compound	symmetry	theory	result
SrCaPdAg	Amm2	r2SCAN meta-GGA	stiffness matrix element C11 63.6 GPa; stiffness matrix element C12 33.0 GPa; stiffness matrix element C13 36.4 GPa; stiffness matrix element C22 55.4 GPa; stiffness matrix element C23 24.5 GPa; stiffness matrix element C33 64.4 GPa
platinum rhodium telluride (Pt3RhTe8)	C2/m	r2SCAN+rVV10	stiffness matrix element C11 49.6 GPa; stiffness matrix element C12 28.6 GPa; stiffness matrix element C13 28.7 GPa; stiffness matrix element C22 162 GPa; stiffness matrix element C23 52.2 GPa; stiffness matrix element C33 163 GPa
sodium tantalum oxide (Na5TaO5)	C2/c	r2SCAN meta-GGA	stiffness matrix element C11 130 GPa; stiffness matrix element C12 44.4 GPa; stiffness matrix element C13 26.1 GPa; stiffness matrix element C22 78.3 GPa; stiffness matrix element C23 53.5 GPa; stiffness matrix element C33 103 GPa
LiFeGeO4	Imma	r2SCAN+U	stiffness matrix element C11 303 GPa; stiffness matrix element C12 55.9 GPa; stiffness matrix element C13 102 GPa; stiffness matrix element C22 228 GPa; stiffness matrix element C23 106 GPa; stiffness matrix element C33 221 GPa
potassium tetrathiomolybdate	Pnma	r2SCAN+rVV10	stiffness matrix element C11 40.2 GPa; stiffness matrix element C12 10.5 GPa; stiffness matrix element C13 12.9 GPa; stiffness matrix element C22 41.5 GPa; stiffness matrix element C23 8.4 GPa; stiffness matrix element C33 37.9 GPa
Sc5Al3 intermetallic	P4/mmm	r2SCAN meta-GGA	stiffness matrix element C11 128 GPa; stiffness matrix element C12 23.4 GPa; stiffness matrix element C13 64.7 GPa; stiffness matrix element C33 102 GPa; stiffness matrix element C44 78.6 GPa; stiffness matrix element C66 52.5 GPa
MgRuZn	Imma	r2SCAN meta-GGA	stiffness matrix element C11 186 GPa; stiffness matrix element C12 78.9 GPa; stiffness matrix element C13 83.6 GPa; stiffness matrix element C22 239 GPa; stiffness matrix element C23 117 GPa; stiffness matrix element C33 193 GPa
BiMg2SbO6	R3	r2SCAN meta-GGA	stiffness matrix element C15 15.5 GPa
La2Pt6Ga intermetallic	C2/m	r2SCAN meta-GGA	stiffness matrix element C44 30.8 GPa; stiffness matrix element C55 40.8 GPa; stiffness matrix element C66 64.5 GPa; stiffness matrix element C15 5.9 GPa; stiffness matrix element C25 -7.0 GPa; stiffness matrix element C35 9.4 GPa
ScRuIrSn intermetallic	F-43m	r2SCAN meta-GGA	stiffness matrix element C11 330 GPa; stiffness matrix element C12 132 GPa; stiffness matrix element C44 116 GPa
ScFeZn11 intermetallic	C2/m	r2SCAN meta-GGA	stiffness matrix element C11 137 GPa; stiffness matrix element C12 75.2 GPa; stiffness matrix element C13 68.7 GPa; stiffness matrix element C22 150 GPa; stiffness matrix element C23 79.4 GPa; stiffness matrix element C33 161 GPa
V6FeAl	Pm-3	r2SCAN meta-GGA	stiffness matrix element C11 324 GPa; stiffness matrix element C12 93.2 GPa; stiffness matrix element C44 75.1 GPa